Simulation summary

Compound; Symmetry; Method; Result; measured
trigonal Si3C2Ge; #156; MACE-MPA-0 (machine-learned potential); "Hill shear modulus 35.51 GPa; Hill-averaged Young's modulus 96.45 GPa; C11 244.4 GPa; C12 90.58 GPa; C13 54.55 GPa; C33 162.9 GPa"; -
C40 TaSi2; #181; DFT-PBEsol; formation enthalpy -0.58 eV atom⁻¹; formation enthalpy = -28.5 kcal/mol, or -0.412 eV/atom (hexagonal, 298 K)